Simulation summary

| formula | space group | functional | calculated energy gap [eV] |
|---|---|---|---|
| CaAl2P2 | R-3m, no. 166 | N12-SX | 0.70 |
| CdZn3Se3Te | Pmm2 | AM05+U | 0.99 |